Simulation summary

Task: estimate the r²SCAN-D4//ωB97X-D3(BJ) result for gaseous ZrF(NMe2) (name: (dimethylamido)fluorozirconium) (remark: not checked against measurements; a ground state's spin is unsure).
Answer: vertical ionization energy 6.36 eV, adiabatic ionization energy 6.05 eV, vertical electron affinity 0.49 eV and adiabatic electron affinity 0.56 eV

Task: estimate the ωB97M-V//ωB97X-D3(BJ) result for gaseous PdOF (name: fluorooxopalladium) (remark: not checked against measurements).
Answer: vertical ionization energy 11.16 eV, adiabatic ionization energy 11.05 eV, vertical electron affinity 2.90 eV, adiabatic electron affinity 2.98 eV and VDE (anion) 3.06 eV